Simulation summary

According to PET-MAD corrected by r²SCAN, by classical dynamics at 300 K, BaTa2O6 (space group Cmcm) (temperature: 1200) has a linear expansion coefficient α at room temperature from MD with a DFT-corrected force field of 9.2 10⁻⁶/K.
At the PET-MAD corrected by r²SCAN, by classical dynamics at 300 K level, orthorhombic LiGaSi2O6 (space group Ibam) (temperature: 1200) shows a linear expansion coefficient α at room temperature from MD with a DFT-corrected force field of 6.3 10⁻⁶/K.
According to PET-MAD corrected by r²SCAN, by classical dynamics at 300 K, monoclinic BaHfSiO5 (space group C2/c) (temperature: 1200) has a linear expansion coefficient α at room temperature from MD with a DFT-corrected force field of 10.1 10⁻⁶/K.
According to PET-MAD corrected by r²SCAN, by classical dynamics at 300 K, triclinic LuCuMo2O8 (space group P-1) (temperature: 1200) has a linear expansion coefficient α at room temperature from MD with a DFT-corrected force field of 11.0 10⁻⁶/K.